Within PBE, Al3Fe7V2 (I4/mmm) is found to have a density of 6.89 g/cm³, an energy above competing phases of 25 meV/atom, a cohesive energy of 4.95 eV/atom and a states at Fermi level of 0.57 per eV per atom.
cubic potassium hexabromoselenate(IV) was studied in PBE, where its density equals 3.45 g/cm³, its energy above competing phases equals 8 meV/atom and its cohesive energy equals 2.30 eV/atom.
Within r2SCAN, Be2W4C5 (R-3m) is found to have a density of 13.21 g/cm³, an energy above competing phases of 40 meV/atom, a cohesive energy of 7.22 eV/atom and a states at Fermi level of 0.13 per eV per atom.
TiScMnO4 (C2/c) was studied in r2SCAN+U, where its density equals 4.19 g/cm³.
Hg3AsSe4Br (P63mc) was studied in r2SCAN+rVV10, where its density equals 7.22 g/cm³, its energy above competing phases equals -6 meV/atom and its cohesive energy equals 2.25 eV/atom.
Within r2SCAN+D4, Bi11Sb (P3m1) is found to have a density of 9.44 g/cm³, an energy above competing phases of 2 meV/atom and a states at Fermi level of 0.09 per eV per atom.
In experiments on B2O3 (amorphous), the density is 1.8 g/cm³. In experiments on B2O3 (phase not stated), the cohesive energy is 6.467 eV per atom (heats of formation). Within r2SCAN+rVV10, diboron trioxide (P21/m) is found to have a density of 2.09 g/cm³ and a cohesive energy of 6.76 eV/atom.
Sn2KBr5 (I4/mcm) was studied in r2SCAN+rVV10, where its density equals 4.56 g/cm³, its energy above competing phases equals -15 meV/atom and its cohesive energy equals 3.05 eV/atom.
Within PBEsol, Be3Ni5 (P4/mmm) is found to have a density of 7.36 g/cm³ and a states at Fermi level of 0.57 per eV per atom.
SnGe8Si (I-4m2) (no spin) was studied in r2SCAN, where its density equals 5.11 g/cm³ and its cohesive energy equals 3.86 eV/atom.
Within r2SCAN, Sn3Pt2 (P63/mmc) is found to have a density of 11.48 g/cm³, an energy above competing phases of -6 meV/atom, a cohesive energy of 4.74 eV/atom and a states at Fermi level of 0.30 per eV per atom.
Si4As2Te3 (P-3) was studied in r2SCAN+rVV10, where its density equals 3.98 g/cm³ and its cohesive energy equals 3.72 eV/atom.